First-principles data

clean W(110), Si atom (in ClSi; bonded to Cl, and to 4 W of the surface) of reacted Si2Cl6 (split into ClSi (on W), Cl2Si (on W) and 3 × Cl (on W)), coverage 0.88 per nm²; r²SCAN+rVV10 (remark: other products may be lower); d_Si-Cl: 2.05 angstrom; shortest adsorbate–surface Si–W distance: 2.43 angstrom; d_max(Si–W_surf): 2.82 angstrom; vertical distance above the highest heavy atom of the adsorbate-free surface: 1.8 angstrom
α-cristobalite SiO2(101) slab bearing 4.9 single silanols (≡Si-OH) per square nanometer of surface, band of the Si-O stretch of OH bonded to Hf and Si (mixed with the motion of the slab's own bonds; one mode per cell) at the reacting site before the step Hf-O-H* + SiCl4 → Hf-O-SiCl3* + HCl (earlier: HfCl4 binds at O-H and loses Cl as HCl, then H2O replaces the grafted group's Cl with OH, releasing HCl (three times)), 1.6 nm² cell; r²SCAN+rVV10 (remark: such values missed their lab check in r2SCAN+rVV10); wave number (harmonic): 857 cm^-1